Simulation summary

crystal & system & theory & remark & result \\
\hline
amorphous multicomponent oxide with In, Ga and Zn cations in a mole ratio of 5:1:6 & Ga atom (bonded to 4 O at 1.81 to 1.89 Å), no defects, quench #7 & HSE06 on r2SCAN geometries & such values missed their lab check; a learned potential made the glass & quadrupole coupling C_Q of ⁷¹Ga -17.4 MHz \\
amorphous In-Ga-Zn oxide (In:Ga:Zn = 1:3:2) & Ga atom (bonded to 4 O; 3.92 Å from the defect) at an O vacancy (charge 0; the missing O was bonded to 1 In, 1 Ga and 2 Zn; nearest metals In at 1.5 Å, Zn at 1.8 Å, Ga at 2.0 Å, Zn at 2.5 Å and Ga at 3.6 Å) & LAK on r2SCAN geometries & such values missed their lab check; a learned potential made the glass & quadrupole coupling C_Q of ⁷¹Ga 18.6 MHz \\
a-In-Ga-O (cation ratio In:Ga = 1:1) & Ga atom (with a share of the trapped electrons; neighbours O at 1.86, 1.88 and 2.13 Å; nearest metal Ga at 2.58 Å; 1.56 Å from the defect) at an O vacancy holding one H (charge -1; as H on metal; the missing O was bonded to 1 In and 2 Ga; nearest metals Ga at 1.6 Å, Ga at 1.6 Å, In at 2.3 Å, In at 3.4 Å and Ga at 3.6 Å) & r2SCAN & such values missed their lab check; a learned potential made the glass; metals trap two of the electrons, and in HSE06 such forms are almost never as stable as charge +1 & quadrupole coupling C_Q of ⁷¹Ga 35.1 MHz; field-gradient asymmetry η 0.46 \\
a-In-Ga-O (cation ratio In:Ga = 2:1) & Ga atom (bonded to 5 O; 3.35 Å from the defect) at an O vacancy holding two H (charge 0; as two H on metals; the missing O was bonded to 2 In and 2 Ga; nearest metals Ga at 2.0 Å, Ga at 2.0 Å, In at 2.6 Å, In at 2.6 Å and Ga at 3.5 Å) & r2SCAN & such values missed their lab check; a learned potential made the glass & quadrupole coupling C_Q of ⁷¹Ga -23.3 MHz; field-gradient asymmetry η 0.43 \\
a-Ga-Zn-O (cation ratio Ga:Zn = 5:1) & Ga atom (bonded to 4 O; 3.37 Å from the defect) at an O vacancy holding one H (charge +1; as H on metal; the missing O was bonded to 2 Ga and 1 Zn; nearest metals Ga at 1.8 Å, Ga at 2.2 Å, Zn at 2.4 Å, Ga at 2.9 Å and Ga at 3.1 Å) & HSE06 on r2SCAN geometries & such values missed their lab check; a learned potential made the glass & quadrupole coupling C_Q of ⁷¹Ga -24.2 MHz \\
amorphous In-Ga-Zn oxide (In:Ga:Zn = 1:3:6) & Ga atom (with a share of the trapped electrons; neighbours O at 1.88, 1.88 and 1.93 Å; nearest metal Zn at 2.52 Å; 1.69 Å from the defect) at an O vacancy holding one H (charge -1; as H on metal; the missing O was bonded to 1 Ga and 3 Zn; nearest metals Zn at 1.5 Å, Ga at 1.7 Å, Zn at 2.0 Å, Zn at 2.3 Å and Ga at 3.4 Å) & LAK on r2SCAN geometries & such values missed their lab check; a learned potential made the glass; metals trap two of the electrons, and in HSE06 such forms are almost never as stable as charge +1 & quadrupole coupling C_Q of ⁷¹Ga 15.6 MHz; field-gradient asymmetry η 0.53 \\
amorphous multicomponent oxide with In, Ga and Zn cations in a mole ratio of 3:2:1 & Ga atom (bonded to 5 O; to 4 O without the defect; 2.49 Å from the defect) at interstitial H (charge -1; as a hydroxyl; nearest metals Ga at 2.3 Å, In at 2.5 Å, Ga at 2.5 Å, In at 2.6 Å and In at 2.9 Å) & HSE06 on r2SCAN geometries & such values missed their lab check; a learned potential made the glass; metals trap two of the electrons, and in HSE06 such forms are almost never as stable as charge +1; includes a lasting rearrangement of the glass & quadrupole coupling C_Q of ⁷¹Ga 27.9 MHz \\
amorphous In-Ga oxide (In:Ga = 1:5) & Ga atom (bonded to 4 O; 3.89 Å from the defect) at an O vacancy holding one H (charge -1; as H on metal; the missing O was bonded to 3 Ga; nearest metals Ga at 1.9 Å, Ga at 2.1 Å, Ga at 2.2 Å, Ga at 3.2 Å and Ga at 3.3 Å) & r2SCAN & such values missed their lab check; a learned potential made the glass; metals trap two of the electrons, and in HSE06 such forms are almost never as stable as charge +1 & quadrupole coupling C_Q of ⁷¹Ga -16.2 MHz; field-gradient asymmetry η 0.37 \\
Ga₂O₃ (amorphous) & Ga atom (bonded to 4 O; to 5 O without the defect; 2.46 Å from the defect) at interstitial H (charge -1; as H on metal; nearest metals Ga at 1.5 Å, Ga at 2.5 Å, Ga at 2.8 Å, Ga at 3.0 Å and Ga at 3.2 Å) & r2SCAN & such values missed their lab check; a learned potential made the glass; usually not the lowest form at this charge; includes a lasting rearrangement of the glass & quadrupole coupling C_Q of ⁷¹Ga 17.9 MHz; field-gradient asymmetry η 0.64 \\
amorphous multicomponent oxide with In, Ga and Zn cations in a mole ratio of 3:1:1 & Ga atom (bonded to 4 O at 1.87 to 1.89 Å), no defects, quench #6 & r2SCAN & such values missed their lab check; a learned potential made the glass & quadrupole coupling C_Q of ⁷¹Ga -12.4 MHz; field-gradient asymmetry η 0.73 \\
a-Ga-Zn-O (cation ratio Ga:Zn = 2:1) & Ga atom (bonded to 5 O at 1.88 to 2.10 Å), no defects, quench #5 & r2SCAN & such values missed their lab check; a learned potential made the glass; the sign means little, as η is near 1 & quadrupole coupling C_Q of ⁷¹Ga -9.7 MHz; field-gradient asymmetry η 0.92 \\
a-Ga-Zn-O (cation ratio Ga:Zn = 1:1) & Ga atom (bonded to 4 O; 1.78 Å from the defect) at an O vacancy (charge +2; the missing O was bonded to 3 Ga; nearest metals Ga at 1.8 Å, Ga at 1.8 Å, Ga at 2.3 Å, Zn at 3.3 Å and Zn at 3.4 Å) & LAK on r2SCAN geometries & such values missed their lab check; a learned potential made the glass; includes a lasting rearrangement of the glass & quadrupole coupling C_Q of ⁷¹Ga 10.1 MHz \\
a-In-Ga-O (cation ratio In:Ga = 1:2) & Ga atom (neighbours O at 1.83, 1.87, 1.89 and 2.24 Å; H at 1.72 Å; nearest metal Ga at 2.85 Å; 1.72 Å from the defect) at an O vacancy holding one H (charge -1; as H on metal; the missing O was bonded to 1 In and 3 Ga; nearest metals Ga at 1.7 Å, Ga at 1.9 Å, Ga at 2.2 Å, In at 2.5 Å and Ga at 3.4 Å) & LAK on r2SCAN geometries & such values missed their lab check; a learned potential made the glass; it may ionize in a larger cell; metals trap two of the electrons, and in HSE06 such forms are almost never as stable as charge +1 & quadrupole coupling C_Q of ⁷¹Ga -29.1 MHz; field-gradient asymmetry η 0.36 \\
low-density non-crystalline InGaZnO₄ (mass density 5.24 g/cm³) & Ga atom (bonded to 4 O; 2.53 Å from the defect) at an O vacancy with one H 2.1 Å away (charge -1; as H on metal; the missing O was bonded to 2 Ga and 1 Zn; the metals nearest to the vacant site are Ga at 1.4 Å, Ga at 1.4 Å, Zn at 1.9 Å, Ga at 3.8 Å and In at 3.8 Å) & LAK on r2SCAN geometries & such values missed their lab check; a learned potential made the glass; metals trap two of the electrons, and in HSE06 such forms are almost never as stable as charge +1 & quadrupole coupling C_Q of ⁷¹Ga -15.6 MHz \\
a-In-Ga-O (cation ratio In:Ga = 3:1) & Ga atom (bonded to 5 O; 2.24 Å from the defect) at interstitial H (charge +1; as a hydroxyl; nearest metals Ga at 2.2 Å, In at 2.6 Å, In at 2.6 Å, In at 2.7 Å and In at 2.7 Å) & HSE06 on r2SCAN geometries & such values missed their lab check; a learned potential made the glass & quadrupole coupling C_Q of ⁷¹Ga 16.4 MHz \\
amorphous multicomponent oxide with In, Ga and Zn cations in a mole ratio of 1:4:1 & Ga atom (neighbours O at 1.82, 1.84, 1.96, 2.07 and 2.26 Å; nearest metal Zn at 2.97 Å; 2.34 Å from the defect) at interstitial H (charge +1; as a hydroxyl; nearest metals Ga at 2.3 Å, Zn at 2.4 Å, Zn at 2.4 Å, Ga at 2.7 Å and Ga at 3.0 Å) & r2SCAN & such values missed their lab check; a learned potential made the glass & quadrupole coupling C_Q of ⁷¹Ga -38.1 MHz; field-gradient asymmetry η 0.09 \\
amorphous multicomponent oxide with In, Ga and Zn cations in a mole ratio of 3:1:2 & Ga atom (with a share of the trapped electrons; neighbours O at 1.87, 1.97 and 2.01 Å; nearest metal Zn at 2.47 Å; 4.79 Å from the defect) at interstitial H (charge -1; as a hydroxyl; nearest metals Ga at 2.3 Å, Zn at 2.6 Å, In at 2.7 Å, Ga at 2.8 Å and In at 2.8 Å) & r2SCAN & such values missed their lab check; a learned potential made the glass; it may ionize in a larger cell; metals trap two of the electrons, and in HSE06 such forms are almost never as stable as charge +1 & quadrupole coupling C_Q of ⁷¹Ga -26.9 MHz; field-gradient asymmetry η 0.41 \\
amorphous multicomponent oxide with In, Ga and Zn cations in a mole ratio of 1:1:2 & Ga atom (neighbours O at 1.90, 2.00, 2.03, 2.09 and 2.17 Å; H at 1.72 Å; nearest metal In at 2.93 Å; 1.72 Å from the defect) at interstitial H (charge -1; as H on metal; nearest metals Ga at 1.7 Å, Zn at 2.2 Å, In at 2.2 Å, Zn at 2.8 Å and In at 3.1 Å) & LAK on r2SCAN geometries & such values missed their lab check; a learned potential made the glass; usually not the lowest form at this charge; the sign means little, as η is near 1 & quadrupole coupling C_Q of ⁷¹Ga 22.4 MHz; field-gradient asymmetry η 0.96 \\
amorphous multicomponent oxide with In, Ga and Zn cations in a mole ratio of 1:2:1 & Ga atom (with a share of the trapped electrons; neighbours O at 1.85, 1.92 and 1.97 Å; nearest metal Zn at 2.44 Å; 1.44 Å from the defect) at an O vacancy with one H 2.4 Å away (charge -1; as H on metal; the missing O was bonded to 3 Ga; the metals nearest to the vacant site are Ga at 1.4 Å, Zn at 2.0 Å, Ga at 2.3 Å, Zn at 3.0 Å and Ga at 3.2 Å) & r2SCAN & such values missed their lab check; a learned potential made the glass; metals trap two of the electrons, and in HSE06 such forms are almost never as stable as charge +1 & quadrupole coupling C_Q of ⁷¹Ga -29.8 MHz; field-gradient asymmetry η 0.31 \\
amorphous multicomponent oxide with In, Ga and Zn cations in a mole ratio of 2:1:1 & Ga atom (bonded to 4 O; 2.71 Å from the defect) at interstitial H (charge -1; as H on metal; nearest metals Ga at 1.6 Å, In at 2.6 Å, Ga at 2.7 Å, Zn at 2.7 Å and Ga at 2.8 Å) & LAK on r2SCAN geometries & such values missed their lab check; a learned potential made the glass; usually not the lowest form at this charge & quadrupole coupling C_Q of ⁷¹Ga 23.4 MHz \\
amorphous multicomponent oxide with In, Ga and Zn cations in a mole ratio of 10:1:1 & Ga atom (bonded to 4 O; 3.90 Å from the defect) at an O vacancy (charge +2; the missing O was bonded to 2 In and 1 Zn; nearest metals In at 2.4 Å, Zn at 2.5 Å, In at 2.6 Å, In at 3.3 Å and In at 3.6 Å) & r2SCAN & such values missed their lab check; a learned potential made the glass; the structure isn't a minimum in HSE06; includes a lasting rearrangement of the glass & quadrupole coupling C_Q of ⁷¹Ga 20.2 MHz; field-gradient asymmetry η 0.21 \\
a-Ga-Zn-O (cation ratio Ga:Zn = 1:2) & Ga atom (bonded to 4 O; to 5 O without the defect; 3.92 Å from the defect) at an O vacancy (charge +2; the missing O was bonded to 1 Ga and 2 Zn; nearest metals Zn at 1.9 Å, Ga at 2.2 Å, Zn at 2.6 Å, Ga at 3.2 Å and Ga at 3.9 Å) & LAK on r2SCAN geometries & such values missed their lab check; a learned potential made the glass; includes a lasting rearrangement of the glass & quadrupole coupling C_Q of ⁷¹Ga 22.8 MHz \\
amorphous In-Ga-Zn oxide (In:Ga:Zn = 5:1:3) & Ga atom (bonded to 4 O; 2.30 Å from the defect) at interstitial H (charge +1; as a hydroxyl; nearest metals Ga at 2.3 Å, In at 2.5 Å, Ga at 2.8 Å, In at 2.9 Å and Zn at 3.0 Å) & r2SCAN & such values missed their lab check; a learned potential made the glass; includes a lasting rearrangement of the glass & quadrupole coupling C_Q of ⁷¹Ga 22.2 MHz; field-gradient asymmetry η 0.41 \\